Simulation summary

With PET-OMAD-S (machine-learned potential), we obtain for ordered Cu₂Sn₀.₅Si₀.₅SeTe₂ [Cm] a transverse speed of sound in a polycrystal of 1.843 km/s and an elastic Debye temperature of 210.9 K.
With r2SCAN meta-GGA, we obtain for IrCo₃Ni [R3m] a bulk modulus of 237 GPa.
Calculations on ordered VSnS₀.₅Se₃.₅ [Cm] with r²SCAN+D3(BJ) yield a formation energy of -0.58 eV/atom.
With DFT (PBEsol), we obtain for MgGa₂GeN₄ [I-42m] an elastic constant C13 of 141.9 GPa, an elastic constant C33 of 227.2 GPa, an elastic constant C44 of 141.0 GPa, a Poisson's ratio (Hill average) of 0.272, a longitudinal speed of sound in a polycrystal of 7.515 km/s and a transverse speed of sound in a polycrystal of 4.206 km/s.
Calculations on Al₂InAs₃ [Cmc2₁] with DFT (PBEsol) yield a mean electron effective mass of 0.08 m_e.
Calculations on Y substituting for Ba (YBa) (site 2 of 2) in Ba₃Hf₂BiO₉ [P-3] (1/9 substitution) with DFT (PBEsol) (remark: doubtful: the result may have an error that comes from the set-up or the analysis) yield a mean distance from the doped site to its 12 nearest neighbours of 2.848 Å.
With GAM, we obtain for a slab model of the (001) surface of La₃Ga₂Ge₄ (ca. 8 Å thick, in the ordered crystal's own setting, outermost Ga sites occupied by Zn) a density of states within about 0.2 eV of the Fermi level of 0.510 states/eV per atom.
With PET-OMat-S+D3(BJ) (machine-learned potential), we obtain for neutral antisite Si on the Al sublattice (SiAl) in KAlSiO₄ [I-4] (relative to the pure elements, supercell of 28 atoms) a formation energy of 2.58 eV.
Calculations on a freestanding sheet of SnZnSSe [P3m1] (thickness 1 layer) with rVV10 (remark: doubtful) yield an ionization energy of 5.84 eV.
Calculations on Si substituting for C (next to 6 Zr) in HfZr3C2 [P-3m1] (1 in 12) with PET-OMAD-S (machine-learned potential) yield a substitution energy of 1.85 eV.
Calculations on Ag₄Au₅Cu [P2/m] with EAM (force field) yield a bulk modulus of 142 GPa.
Calculations on ordered GaSe₀.₅S₀.₅ [P-6m2] with rVV10 yield a calculated widest gap near the Fermi level of 0.512 eV and a calculated gap between filled and empty levels of 0.512 eV.
With optB88-vdW, we obtain for Zr3AlN [Cmcm] a density of states within about 0.4 eV of the Fermi level of 0.632 states/eV per atom.
With r2SCAN meta-GGA, we obtain for Ti₃HfCN₃ [Pm-3m] a density of states within about 0.4 eV of the Fermi level of 0.373 states/eV per atom.
Calculations on a neutral S vacancy (site 3 of 4) in CdS [R3m] (32-atom cell) with HSE06 hybrid DFT yield a mean outward shift of the defect site's first shell of neighbours of -0.218 Å and a largest shift of a host atom of 0.670 Å.
Calculations on the (010) Ir₂Al₈Ge surface [C2/m] (t_film = 21.4 Å) with SCAN+rVV10 yield a work function of 4.49 eV.